Compound	Space group	Case	Functional	Result
tetragonal AgAlGe₂La	I4̄m2, #119	-	BEEF-vdW	E_form -0.41 eV per atom
orthorhombic Ga₃InPSb₃	Amm2, #38	under biaxial strain of +3% in the (100) plane, other dimensions fixed	PBEsol	computed VBM–CBM gap 0.00 eV
monoclinic Mg₄Se₂Te₃Zn	Cm, #8	-	PET-MAD-S 1.6 (machine-learned potential)	polycrystalline shear modulus in the Voigt-Reuss-Hill approximation 16.93 GPa; VRH Young's modulus 44.61 GPa; ν_VRH 0.318; vL (polycrystal) 4.010 km/s; polycrystalline transverse sound velocity 2.073 km/s; ΘD (elastic) 223.2 K
beta-CCuNS	P6₃mc, #186	[0001], [112̄0] shear strain component = +3.38%	HSE06+BSE	refractive index n at 589 nm with electron-hole interaction 2.319